At the HSE level, Rh2NiZn4 (space group #139) (remark: without LO-TO splitting) shows an ω_max(Γ) of 287 cm^-1.
At the SevenNet-l3i5+D3(BJ) (machine-learned potential) level, SOCl2 (space group P21/m) (remark: without LO-TO splitting) shows an ω_max(Γ) of 1176 cm^-1.
At the PET-MAD-S 1.6 (machine-learned potential) level, ScTlS2 (space group R-3m) (remark: without LO-TO splitting) shows an ω_max(Γ) of 309 cm^-1.
At the r²SCAN level, Na2Ga2OSe3 (space group #5) (remark: without LO-TO splitting) shows an ω_max(Γ) of 623 cm^-1.
According to PET-MAD-S 1.6 (machine-learned potential), FeRu3Ga12 (space group Amm2) (+3.6% biaxial strain in the (001) plane) (remark: without LO-TO splitting) has an ω_max(Γ) of 328 cm^-1.
According to r²SCAN, LiNaCl2 (space group #122) (remark: without LO-TO splitting) has an ω_max(Γ) of 348 cm^-1.
According to HSE, HgBiOTe (space group #67) (at 1.5 GPa) (remark: without LO-TO splitting) has an ω_max(Γ) of 359 cm^-1.
According to MACE-MPA-0+D3(BJ) (machine-learned potential), Sr2Ag2MgO2Se2 (space group #139) (remark: without LO-TO splitting) has an ω_max(Γ) of 530 cm^-1.
At the SevenNet-l3i5 (machine-learned potential) level, In4AsBi3 (space group #160) (remark: without LO-TO splitting) shows an ω_max(Γ) of 194 cm^-1.
According to PET-OMAD-S (machine-learned potential), PbHg4SeTe4 (space group R3m) (remark: without LO-TO splitting) has an ω_max(Γ) of 141 cm^-1.
At the HSE level, LiHg2BSe4 (space group #82) (remark: without LO-TO splitting) shows an ω_max(Γ) of 583 cm^-1.
According to r²SCAN, TiAl (space group Pm-3m) (on the lattice of FeAl) (remark: without LO-TO splitting) has an ω_max(Γ) of 495 cm^-1.
According to N12, Mn2CuGe (space group #123) (remark: without LO-TO splitting) has an ω_max(Γ) of 281 cm^-1.
According to r²SCAN, ZrRuAg2 (space group #139) (remark: without LO-TO splitting) has an ω_max(Γ) of 205 cm^-1.
According to HISS, TiTaAgAl (space group #47) (remark: without LO-TO splitting) has an ω_max(Γ) of 310 cm^-1.
According to r²SCAN, AuAlS2 (space group C2/c) (-0.75% biaxial strain in the (001) plane) (remark: without LO-TO splitting) has an ω_max(Γ) of 454 cm^-1.